When chromium-site tantalum in CrF5 (space group Pbcm, no. 57) (substitution level 1/4) is calculated with HSE06 (remark: doubtful: it includes the strain energy of another functional's geometry), the ΔE_sub is -7.25 eV.

When tantalum-site ruthenium (7-fold site) in Ta3B4 (space group Immm, no. 71) (substitution level 1/15) is calculated with rev-vdW-DF2 (remark: doubtful: it includes the strain energy of another functional's geometry), the ΔE_sub is 1.65 eV.